Calculated properties

[GFN1-xTB (tight binding)] TiSi4C5 (R3m), +2% uniaxial strain along [1-100]: mean electron mass = 1.43 electron masses
[DFT-PBEsol] Li2BeSnSe4 (I-4): mean electron mass = 0.29 electron masses
[DFT-PBEsol] ordered Rb0.75K0.25InSbH (#160): mean electron mass = 0.07 electron masses
[OFR2] LiNCO (#160): mean electron mass = 0.67 electron masses
[PBEsol+D3(BJ)] BaHSI (#186) (remark: doubtful): mean electron mass = 0.75 electron masses
[DFT-PBEsol] HgAt2 (#122): mean electron mass = 0.10 electron masses
[rev-vdW-DF2] SnPb7Se4Te4 (#6), -0.8% biaxial strain parallel to (010) (remark: doubtful: the gap is so narrow that the bands may be inverted): mean electron mass = 0.13 electron masses
[rev-vdW-DF2] SO3 (P21/c): mean electron mass = 0.82 electron masses
[vdW-DF] CaSbAsO6 (#149): mean electron mass = 0.43 electron masses
[DFT-r2SCAN] ordered Mg0.5Zn0.5O (#12), at 8 GPa: mean electron mass = 0.31 electron masses
[rev-vdW-DF2] WMo2S6, sheet, +4.5% biaxial strain in its plane: mean electron mass = 0.32 electron masses
[DFT-r2SCAN] barium zincate (#152), -2.4% equibiaxial strain in (10-10), other strain components zero: mean electron mass = 0.41 electron masses